DFT results

chalcopyrite MgGeAs₂ was studied in HSE12s, where its theoretical smallest direct gap equals 1.560 eV.
Within rVV10, Pb₄SnS₄Te (R3m) (remark: doubtful: it includes the strain energy of another functional's geometry) is found to have a ΔHf of -0.6 eV atom⁻¹.
Within DFT (PBEsol), Ca₄GaTaO₈ (Cmmm) (remark: doubtful) is found to have a reciprocal of the direction-averaged inverse hole effective mass of 1.429 m_0.
Within PET-OMat-S (machine-learned potential), RuPd₃Ir₂Si₃ (Amm2) is found to have a B0 of 208 GPa.